r2SCAN meta-GGA run on GaRhRuCr (space group F4̄3m) finished: modulus of rigidity (G) = 133 GPa, Young's modulus = 333 GPa, Poisson's ratio = 0.26, mass per unit volume = 10.1 g/cm^3, bulk modulus = 229 GPa, A_U = 0.15
r2SCAN meta-GGA run on delafossite ScAgO₂ finished: modulus of rigidity (G) = 39.7 GPa, Young's modulus = 109 GPa, Poisson's ratio = 0.37, mass per unit volume = 5.57 g/cm^3, bulk modulus = 133 GPa, A_U = 7.1
r2SCAN meta-GGA run on AlCuAg₂ (space group P4mm) finished: modulus of rigidity (G) = 37.9 GPa, Young's modulus = 103 GPa, Poisson's ratio = 0.35, mass per unit volume = 8.40 g/cm^3, bulk modulus = 117 GPa, A_U = 3.4
r2SCAN meta-GGA run on ZrSc₂Y (space group C2/m) finished: modulus of rigidity (G) = 28.6 GPa, Young's modulus = 72.7 GPa, Poisson's ratio = 0.27, mass per unit volume = 4.21 g/cm^3, bulk modulus = 52.3 GPa, A_U = 0.46
r2SCAN meta-GGA run on TaYLa₂O₇ (space group Cmcm) finished: modulus of rigidity (G) = 76.2 GPa, Young's modulus = 196 GPa, Poisson's ratio = 0.28, mass per unit volume = 6.82 g/cm^3, bulk modulus = 146 GPa, A_U = 0.28
r²SCAN+rVV10 run on GeF₂ (space group P2₁2₁2₁) finished: modulus of rigidity (G) = 11.8 GPa, Young's modulus = 29.4 GPa, Poisson's ratio = 0.25, mass per unit volume = 4.02 g/cm^3, bulk modulus = 18.2 GPa, A_U = 1.2 [measured: density 3.64 g/cm³ (orthorhombic, 298 K)]
r2SCAN meta-GGA run on Pd6Cu2B (space group Fm-3m) finished: modulus of rigidity (G) = 44.4 GPa, Young's modulus = 122 GPa, Poisson's ratio = 0.38, mass per unit volume = 10.4 g/cm^3, bulk modulus = 171 GPa, A_U = 0.19
r²SCAN+U run on VMgLa₂O₆ (space group P2₁/c) finished: modulus of rigidity (G) = 84.6 GPa, Young's modulus = 215 GPa, Poisson's ratio = 0.27, mass per unit volume = 6.21 g/cm^3, bulk modulus = 155 GPa, A_U = 0.07
r²SCAN+rVV10 run on YCu2ScTe4 (space group P2/m) finished: modulus of rigidity (G) = 25.7 GPa, Young's modulus = 65.7 GPa, Poisson's ratio = 0.28, mass per unit volume = 5.98 g/cm^3, bulk modulus = 49.6 GPa, A_U = 0.57
r2SCAN meta-GGA run on BaGa3Ge (space group I4mm) finished: modulus of rigidity (G) = 32.5 GPa, Young's modulus = 81.3 GPa, Poisson's ratio = 0.25, mass per unit volume = 6.14 g/cm^3, bulk modulus = 54.1 GPa, A_U = 1.0
r²SCAN+rVV10 run on AlTe (space group P6̄m2) finished: modulus of rigidity (G) = 15.8 GPa, Young's modulus = 39.1 GPa, Poisson's ratio = 0.24, mass per unit volume = 4.10 g/cm^3, bulk modulus = 21.5 GPa, A_U = 2.3
r²SCAN+rVV10 run on Pd2AuTe4 (space group C2/m) finished: modulus of rigidity (G) = 17.4 GPa, Young's modulus = 48.4 GPa, Poisson's ratio = 0.39, mass per unit volume = 8.96 g/cm^3, bulk modulus = 71.5 GPa, A_U = 0.37
r2SCAN meta-GGA run on InPtY (space group P6̄2m) finished: modulus of rigidity (G) = 33.2 GPa, Young's modulus = 90.4 GPa, Poisson's ratio = 0.36, mass per unit volume = 10.2 g/cm^3, bulk modulus = 109 GPa, A_U = 1.1
r2SCAN meta-GGA run on In5Sn4Bi (space group P4/mmm) finished: modulus of rigidity (G) = 6.5 GPa, Young's modulus = 18.6 GPa, Poisson's ratio = 0.43, mass per unit volume = 7.65 g/cm^3, bulk modulus = 46.4 GPa, A_U = 3.1
r²SCAN+U run on SnMnMg₂O₆ (space group R3) finished: modulus of rigidity (G) = 109 GPa, Young's modulus = 274 GPa, Poisson's ratio = 0.26, mass per unit volume = 5.14 g/cm^3, bulk modulus = 189 GPa, A_U = 0.03
r2SCAN meta-GGA run on NiCa₂Si₂ (space group C2/m) finished: modulus of rigidity (G) = 34.4 GPa, Young's modulus = 87.7 GPa, Poisson's ratio = 0.27, mass per unit volume = 3.11 g/cm^3, bulk modulus = 62.1 GPa, A_U = 0.56